[GGA-PBEsol] NaC12, 2D form: calculated bandgap = 0.00 eV
[r²SCAN] CuCoRhW (space group F-43m, cubic) (remark: doubtful): formation enthalpy = 0.09 eV/atom
[r²SCAN] Cd5SnSeTe5 (space group Pm, monoclinic): V/N = 32.3 Å3/atom
[GGA-PBEsol] Hg6BeTe7 (space group R3, rhombohedral): elastic stiffness coefficient c44 = 13.63 GPa, Poisson's ratio from the Hill-averaged bulk and shear moduli = 0.340, polycrystalline longitudinal sound velocity = 2.894 km/s, aggregate shear-wave velocity VS = 1.425 km/s, Debye temperature from elastic constants = 149.5 K
[MACE-MPA-0 (machine-learned potential)] TaYN2O (space group Ima2, orthorhombic): minimum optical phonon frequency ω_min at the Γ point (imaginary modes negative) = 72.81 1/cm
[MACE-MPA-0 (machine-learned potential)] NbAg3SeTe3 (space group R3m, rhombohedral), Cm ordering, 50% unlike pairs: V/N = 33.2 Å3/atom
[PBEsol+DMFT] CoMn (space group P4/mmm), on the lattice of IrMn: calculated bandgap = 0.00 eV
[GGA-PBEsol] manganese tetraboride (MnB4) (space group Immm, orthorhombic), (100) in-plane biaxial strain of -1.2%: distance from boron to the furthest atom in its first coordination sphere = 2.163 Å, lattice strain Δd/d0 of the (100) planes = 0.549 %